[CeF6]2- (solvent: water) (octahedral, S = 0) was studied in ωB97M-V/SMD//B3LYP-D4 with 12 explicit outer waters, where its total intrinsic atomic orbital charge on the outer waters equals -0.35 e.
Within r2SCAN on r2SCAN+rVV10 geometries, a Ge atom (bonded to 2 H) of gaseous germylene (GeH2) (isolated molecular species) is found to have a Bader charge of Ge (ground state) of 0.75 e and a Bader charge of Ge (with the core hole, counting its charge) of 1.24 e.
Within ωB97M-V//r2SCAN+rVV10, the ligand transfer F* + GeCl4 → Cl* + GeFCl3, which hands Cl to a top Si atom (originally bonded to 3 O and 1 F) on α-cristobalite SiO2(101) with an F coverage of 4.9 nm⁻² (1.63 nm² supercell) (remark: not checked against measurements) is found to have an adsorption energy before reaction (negative if bound) of -0.40 eV, a reaction energy (from the separated reactants to the separated products) of 0.60 eV, a reaction energy (from the separated reactants to the adsorbed products, before desorption) of 0.31 eV and a desorption energy of the gaseous product of 0.29 eV.
F on O's site next to a vacancy of O in HfO2 (Pca21) (in its lowest form at each charge) was studied in HSE06 (remark: the supercell may bias an open shell's anisotropy; not checked against measurements), where its transition level above the valence band top at a hydrostatic volume change of -1.5% (0/-1) equals 5.327 eV, its transition level above the valence band top at a hydrostatic volume change of +1.5% (0/-1) equals 5.251 eV, its transition level above the valence band top at -2% biaxial strain in the (001) plane (0/-1) equals 5.277 eV, its transition level above the valence band top at +2% biaxial strain in the (001) plane (0/-1) equals 5.261 eV, its transition level above the valence band top at -1% strain under uniaxial stress along [100] (0/-1) equals 5.274 eV and its transition level above the valence band top at +1% strain under uniaxial stress along [100] (0/-1) equals 5.299 eV.